First-principles data

ordered Au2In0.5Al0.5 [#11]
functional: r²SCAN
cell volume per atom: 18 Å^3/atom